When ScY2AlO6 (space group R3) is calculated with DFT-PBEsol, the density is 4.787 g/cm³, the mean nearest-neighbour (NN) spacing is 2.019 Å, the a is 5.437 Å, the unit cell dimension c is 14.06 Å and the average distance from the Y site to its 6 nearest neighbors is 2.261 Å.
We ran DFT-PBE on CoAg2Al (space group P3m1) (no spin) and found that its a is 2.843 Å, its unit cell dimension c is 8.699 Å, its density is 8.229 g/cm³ and its mean nearest-neighbour (NN) spacing is 2.585 Å.
We ran DFT-PBEsol on Hg5Zn3SSe7 (space group R3m) and found that its volume per atom is 26 A^3/atom.
When an isolated sheet of Bi2Te2Se is calculated with PBEsol+D3(BJ), the directional harmonic mean hole mass ⟨1/m_h*⟩⁻¹ is 0.312 m_0.
We ran DFT-PBEsol on cubic SnTiO3 (space group Pm-3m) and found that its density is 6.008 g/cm³, its mean nearest-neighbour (NN) spacing is 2.111 Å, its a is 3.900 Å and its average distance from the Ti site to its 6 nearest neighbors is 1.950 Å.
When CuGaAsCl (space group R3m) is calculated with DFT (LDA), the DOS within ~0.2 eV of E_F is 0.255 states/eV per atom.
When CaZrIn3Sn3 (space group P4mm) is calculated with DFT-PBEsol, the DOS within ~0.2 eV of E_F is 0.501 states/eV per atom.
We ran DFT-PBE on Hg2Zn2SeTe3 (space group Pm) (-2% biaxial strain in the (001) plane) and found that its maximum first-shell Zn–neighbour separation r_max is 2.724 Å and its strain perpendicular to the (001) plane is 1.400 %.